Computed values

a mean-field microkinetic model on RPBE//rev-vdW-DF2 (worse than guessing on published processes) gives thermal ALD of MoSi2 on Mo/Si-terminated tetragonal MoSi2(110) from MoBr4, then SiH3N(CH3)2 (doses: 10 Pa for 2 s then 100 Pa for 10 s, with 5 s purges) (remark: this model missed its lab check; growth from the precursor alone may be false; saturation is unsure, as dense layers rebuild the surface; self-limited growth, with solid C favoured; the amount may depend on the film's assumed reach) a net Mo growth per cycle (300 °C) of 9.5 atoms/nm², a net Si growth per cycle (300 °C) of 19 atoms/nm², a net Mo growth per cycle (400 °C) of 11 atoms/nm² and a net Si growth per cycle (400 °C) of 22 atoms/nm².
a mean-field microkinetic model on r²SCAN+rVV10//rev-vdW-DF2 (worse than guessing on published processes) predicts that thermal ALD of Mo on Mo(110) from Mo(CH2CHCH2)Cp(CO)2, then HCOOH (doses: 10 Pa for 2 s then 100 Pa for 10 s, with 5 s purges) (remark: this model missed its lab check; the precursor already loosens a ligand as it lands; the model has no sink for the precursor's carbon, so any that stays limits growth; saturation is unsure, as dense layers rebuild the surface; self-limited growth, with solid MoO2 favoured) has a net Mo growth per cycle (400 °C) of 1.6 atoms/nm².